Computed values

Task: estimate the r²SCAN50 result for orthorhombic Ga3AlRb4Si2Ge2 [#44] (+2.4% uniaxial strain along [001], other dimensions held) (remark: doubtful: the k-mesh, or the interpolation on it, may be too coarse).
Answer: computed E_g^dir 2.380 eV